Calculated properties

An O atom (bonded to 3 Ga; 3.94 Å from the defect) at interstitial H (charge -1; as a hydroxyl; nearest metals In at 2.6 Å, In at 2.7 Å, Ga at 2.8 Å, In at 2.8 Å and In at 3.0 Å) in a-InGaZnO₄ (cooling rate 270 K/ps) was studied in DFT (r2SCAN) (remark: such values missed their lab check; a learned potential made the glass; metals trap two of the electrons, and in HSE06 such forms are almost never as stable as charge +1; includes a lasting rearrangement of the glass), where its electric quadrupole coupling constant C_Q of the O-17 nucleus equals 5.58 MHz and its electric field gradient asymmetry parameter equals 0.36. An O atom (bonded to 1 Ga and 3 Zn; to 1 Ga and 2 Zn without the defect; 3.69 Å from the defect) at an O vacancy holding one H (charge +1; as H on metal; the missing O was bonded to 1 In and 3 Zn; nearest metals Zn at 2.0 Å, In at 2.1 Å, Zn at 2.4 Å, Zn at 2.5 Å and Zn at 3.4 Å) in amorphous InGaZnO_x (In/Ga/Zn molar ratio 3/1/2) was studied in DFT (r2SCAN) (remark: such values missed their lab check; a learned potential made the glass), where its electric quadrupole coupling constant C_Q of the O-17 nucleus equals 5.09 MHz and its electric field gradient asymmetry parameter equals 0.26.